Computed values

## O dangling bond (backed by two Al) near the interface of amorphous Al$_2$O$_3$ on monolayer MoS$_2$, 1.6 Å into the amorphous Al2O3 from interface 1, total charge 0, reaction: O-H + H′2 → O-H′ + HH′
HISS results
remark: one path at one site in one model; an end point may not be fully relaxed; the path dips below its start; not checked against measurements
E(initial) w.r.t. isolated passivated site (q = 0) + gas-phase H$_2$: 0.02 eV